Simulation summary

A Pb dopant on a Sn site (site 2 of 2) in copper tin antimonide CuSn₂Sb₃ [Cc] (1-in-12 replacement) was studied in PBEsol, where its density of electronic states g(E) within roughly 0.4 eV on either side of the Fermi level equals 0.196 states/eV per atom. Within HSE06, a Fe dopant on a Pd site in L12 Pd₃Sn [Pm-3m] (1-in-24 replacement) (remark: doubtful: it includes the strain energy of another functional's geometry) is found to have a substitution energy E_sub of 0.48 eV. Within r2SCAN, the Ta-W compound Ta₄W₃ [Fmmm] is found to have an average volume per atom of 17.0 Å³ per atom. the magnesium cadmium zinc selenide MgCdZn₂Se₄ [Cm] was studied in r2SCAN, where its average volume per atom equals 25.1 Å³ per atom. The (100) surface of CaNiPN [P4/nmm] (10.9 Å film) was studied in HSE06 (remark: doubtful: it includes the strain energy of another functional's geometry), where its surface energy per unit area equals 1.26 J/m2. Within HSEsol+SOC, the (110) face of strontium mercury germanide Sr₂HgGe [Fm-3m] (5.5 Å thick film) is found to have a calculated bandgap energy of 0.20 eV. Within MS-PBEl, a neutral Hf antisite on the Cr site in Hf-Ti-Cr compound HfTiCr₄ [F-43m] (supercell size: 24 atoms, reference: pure elements) is found to have a defect formation energy of 1.39 eV. Within r2SCAN, Pd substituting for Sn in Sn2TiO4 [P42/mbc] (1 in 8) is found to have a net spin magnetic moment per cell of 0.001 μB and a largest local spin magnetic moment μ_spin of 0.000 μB. the Ti-Mn-Pd-Cd compound Ti₂Mn₃PdCd₂ [Fmmm] was studied in PET-OMat-S (machine-learned potential), where its G_VRH equals 38.76 GPa, its E_Hill equals 103.2 GPa, its highest Γ-point phonon frequency of the simulation cell equals 237.4 cm-1, its Poisson's ratio (Voigt–Reuss–Hill average) equals 0.331, its polycrystalline P-wave velocity equals 4.431 km s⁻¹ and its isotropic aggregate V_S equals 2.228 km s⁻¹. Within HSE06, the (110) surface of Ir3Ni [Pmmm] (6.5 Å film) is found to have a density of electronic states g(E) within roughly 0.2 eV on either side of the Fermi level of 0.910 states/eV per atom. A neutral native Li interstitial in lithium magnesium ruthenium oxide Li₂MgRuO₄ [P2/m] (32 atoms/cell) was studied in HSE12s (remark: doubtful), where its calculated maximum gap around the Fermi energy equals 1.847 eV. A Fe dopant on a Co site in cobalt nickel silicide CoNiSi₄ [Pmmn] (1-in-4 replacement) was studied in PBEsol, where its substitution energy E_sub equals 0.35 eV. the lanthanum tin germanide La₅SnGe₂ [Fmmm] was studied in LDA, where its density of electronic states g(E) within roughly 0.4 eV on either side of the Fermi level equals 1.156 states/eV per atom. the Mg-Au-Al compound MgAu₂Al [I4/mmm] was studied in optPBE-vdW (remark: doubtful: the cell and its end members may not have kept one structure), where its mixing energy relative to Mg₃Al and Au₃Al in the I4/mmm structure equals -364.0 meV atom⁻¹. Within AM05, MgZn2-type Re₂Zr (remark: doubtful: it includes the strain energy of another functional's geometry) is found to have a heat of formation of -0.34 eV atom⁻¹. the yttrium erbium oxide Y₅ErO₉ [P31m] (middle pair) was studied in MS-PBEl (remark: doubtful: it includes the strain energy of another functional's geometry), where its pair association energy (negative favors association) equals -0.095 eV.